Computed values

Formula & Symmetry & Case & Functional & Remark & Result & measured \\
\hline
LaVN$_{2}$Br$_{2}$ & Pmm2, #25 & on the lattice of LaNbN2Br2 & PBEsol & doubtful & average DOS within approximately ±0.2 eV of the Fermi level 0.155 states/eV per atom & - \\
MgPbF6 & P4/mmm & at 6 GPa & r2SCAN & - & average DOS within approximately ±0.2 eV of the Fermi level 0.262 states/eV per atom & - \\
vanadyl molybdate & I4mm, #107 & - & revTPSS & - & average DOS within approximately ±0.2 eV of the Fermi level 0.288 states/eV per atom & - \\
C49-titanium disilicide & - & +2% uniaxial strain along [010], other dimensions held & LDA & - & average DOS within approximately ±0.2 eV of the Fermi level 0.271 states/eV per atom & - \\
Heusler LuCu$_{2}$In & - & - & revTPSS & - & average DOS within approximately ±0.2 eV of the Fermi level 0.325 states/eV per atom; average electron speed at the Fermi level 7.230 10⁵ m/s & - \\
HfTi$_{3}$Si$_{4}$ & Pm, #6 & -0.5% biaxial strain in the (001) plane & PBE & - & average DOS within approximately ±0.2 eV of the Fermi level 0.282 states/eV per atom & - \\
ScZrGa2 & Pmmm & +1% biaxial strain in the (001) plane & r2SCAN & - & average DOS within approximately ±0.2 eV of the Fermi level 0.692 states/eV per atom; average electron speed at the Fermi level 3.812 10⁵ m/s & - \\
Ta$_{2}$NbN$_{3}$ & P$\bar{6}$2m, #189 & +1.5% shear strain between [1-100] and [11-20] & PW91 & - & average DOS within approximately ±0.2 eV of the Fermi level 0.125 states/eV per atom & - \\
Sn$_{2}$GePb & Pmm2, #25 & +2.4% shear strain between [010] and [001] & PBE & - & average DOS within approximately ±0.2 eV of the Fermi level 0.132 states/eV per atom & - \\
NaLiNbO$_{2}$ & P3m1, #156 & - & PBE & - & average DOS within approximately ±0.2 eV of the Fermi level 0.356 states/eV per atom & - \\
LaPtIn & P$\bar{6}$2m, #189 & - & PBE & - & average DOS within approximately ±0.2 eV of the Fermi level 0.706 states/eV per atom & - \\
ZrSi$_{4}$C$_{3}$Ge$_{2}$ & R3m, #160 & at 9 GPa & PBE & doubtful: the cells may differ in a second way, such as a distortion that only some of them made, so their differences needn't come from the stated change & average DOS within approximately ±0.2 eV of the Fermi level 0.359 states/eV per atom & - \\
TaNbCN & P3m1, #156 & - & PBEsol & - & average DOS within approximately ±0.2 eV of the Fermi level 0.506 states/eV per atom; average electron speed at the Fermi level 3.740 10⁵ m/s & - \\
NiFe & Pm-3m & - & PBE & - & average DOS within approximately ±0.2 eV of the Fermi level 1.576 states/eV per atom; average electron speed at the Fermi level 2.450 10⁵ m/s; spin polarization around the Fermi energy -81.58 %; largest local magnetic moment (spin contribution) 2.790 μB; E − E(P4/nmm) 98.77 meV atom⁻¹ & Fe0.5Ni0.5 (alloy, Fm-3m): ordered moment = 2.6 μB (for Fe, neutron diffraction and magnetometry) \\
MnCoB$_{2}$ & Pmn2$_{1}$, #31 & -1% uniaxial strain along [100] & LDA & - & average DOS within approximately ±0.2 eV of the Fermi level 0.478 states/eV per atom; spin polarization around the Fermi energy -47.81 %; largest local magnetic moment (spin contribution) 1.836 μB & - \\
Ga$_{4}$NPAs$_{2}$ & R3m, #160 & - & PBEsol & - & average DOS within approximately ±0.2 eV of the Fermi level 0.069 states/eV per atom & - \\